First-principles data

| formula | case | method | remark | result |
|---|---|---|---|---|
| bixbyite In2O3 | Mg_i | HSE06 + a hydrogenic model with r2SCAN's band mass | a lower state may be missing; the host's gap may be too narrow; this method missed its lab check | transition level above valence band (+2/+1) 2.51 eV; transition level below conduction band (+2/+1) 0.10 eV; transition level above valence band (+1/0) 2.58 eV; transition level below conduction band (+1/0) 0.03 eV |
| polar orthorhombic (Pca21) HfO2 with Ca on 3.12% of the cation sites and Nb on 6.25% of the cation sites | at zero stress, single quasirandom Hf29Nb2CaO64 supercell without domain walls, tensor axes: 1 long axis, 3 along P (P = 0 in fluorite) | DFT-LDA | not checked against measurements | elastic constant C11 417 GPa; elastic constant C22 407 GPa; elastic constant C33 390 GPa; elastic constant C23 137 GPa; elastic constant C13 132 GPa; elastic constant C12 168 GPa |